Y2Ni3TlGe4 (space group P-4m2) by r²SCAN+rVV10 → V/N 17.2 A^3/atom
RhCo4Ni (space group P3m1) by PBEsol → V/N 11.1 A^3/atom